Computed values

Task: estimate the SevenNet-l3i5+D3(BJ) (machine-learned potential) result for ZrW$_2$O$_8$ in P$\bar{3}$m1.
Answer: frequency of the lowest Γ-point optical mode (negative values denote imaginary frequencies) 24.20 cm-1

Q: What does HSE06 hybrid DFT give for the (110) surface of BaScAuTe3 in Cmcm (4.2 Å film) (remark: doubtful: the cells may differ in a second way, such as a distortion that only some of them made, so their differences needn't come from the stated change)?
A: The EA is 3.53 eV.